| Crystal | Symmetry | Method | Result |
|---|---|---|---|
| hexagonal Ba2LaAu6 | No. 191 | DFT-r2SCAN | electrons per atom (filled shells, Ba 5p) 6.0; band centre from the Fermi level (filled shells, Ba 5p) -13.81 eV; electrons per atom (filled shells, La 5d) 2.1; band centre from the Fermi level (filled shells, La 5d) -2.83 eV; electrons per atom (filled shells, La 4f) 0.2; band centre from the Fermi level (filled shells, La 4f) -2.32 eV |
| tetragonal Hf5Fe4Ir | No. 123 | DFT-r2SCAN | electrons per atom (filled shells, Hf 5d) 3.1; band centre from the Fermi level (filled shells, Hf 5d) -2.56 eV; electrons per atom (filled shells, Fe 3d) 6.9; band centre from the Fermi level (filled shells, Fe 3d) -1.66 eV; electrons per atom (filled shells, Ir 5d) 7.9; band centre from the Fermi level (filled shells, Ir 5d) -3.75 eV |
| tetragonal NbAuBi | No. 139 | DFT-r2SCAN | electrons per atom (filled shells, Nb 4d) 4.3; band centre from the Fermi level (filled shells, Nb 4d) -2.13 eV; electrons per atom (filled shells, Au 5d) 9.6; band centre from the Fermi level (filled shells, Au 5d) -5.04 eV; electrons per atom (filled shells, Bi 6s) 1.8; band centre from the Fermi level (filled shells, Bi 6s) -10.95 eV |
| rhombohedral NbVC2 | No. 166 | DFT-r2SCAN | electrons per atom (filled shells, Nb 4d) 3.9; electrons per atom (filled shells, V 3d) 3.7; band centre from the Fermi level (filled shells, V 3d) -3.44 eV; electrons per atom (filled shells, C 2p) 3.3; band centre from the Fermi level (filled shells, C 2p) -4.44 eV |
| orthorhombic Zr4CoC2 | No. 63 | DFT-r2SCAN | electrons per atom (filled shells, Zr 4d) 2.9; band centre from the Fermi level (filled shells, Zr 4d) -2.19 eV; electrons per atom (filled shells, Co 3d) 7.8; band centre from the Fermi level (filled shells, Co 3d) -1.88 eV; electrons per atom (filled shells, C 2p) 3.3; band centre from the Fermi level (filled shells, C 2p) -2.77 eV |
| tetragonal Sr2ZnIn8 | No. 123 | DFT-r2SCAN | electrons per atom (filled shells, Zn 3d) 9.9; band centre from the Fermi level (filled shells, Zn 3d) -7.75 eV; electrons per atom (filled shells, In 5s) 1.3; band centre from the Fermi level (filled shells, In 5s) -5.07 eV; electrons per atom (filled shells, In 5p) 2.1; band centre from the Fermi level (filled shells, In 5p) -2.65 eV |
| tetragonal CrMnAs | No. 129 | DFT-r2SCAN | electrons per atom (filled shells, Cr 3d) 5.1; band centre from the Fermi level (filled shells, Cr 3d) -2.48 eV; electrons per atom (filled shells, Mn 3d) 5.5; band centre from the Fermi level (filled shells, Mn 3d) -3.74 eV; electrons per atom (filled shells, As 4s) 1.6; band centre from the Fermi level (filled shells, As 4s) -12.28 eV |
| monoclinic SrIrSb | No. 12 | r²SCAN+rVV10 | electrons per atom (filled shells, Ir 5d) 8.4; band centre from the Fermi level (filled shells, Ir 5d) -2.43 eV; electrons per atom (filled shells, Sb 5s) 1.7; band centre from the Fermi level (filled shells, Sb 5s) -9.84 eV; electrons per atom (filled shells, Sb 5p) 3.8; band centre from the Fermi level (filled shells, Sb 5p) -3.33 eV |